Within PET-MAD-S 1.6 (machine-learned potential), Ag2PdO2 (#71) (-1% equibiaxial strain in (010)) (remark: without LO-TO splitting) is found to have an ω_max(Γ) of 507 cm^-1.
Ti3In2 (#166) was studied in r2SCAN meta-GGA, where its unit-cell parameter a equals 4.683 Å, its cell parameter along the c axis equals 14.98 Å, its ρ equals 6.533 g/cm³ and its average distance from each atom to its closest neighbor equals 2.872 Å.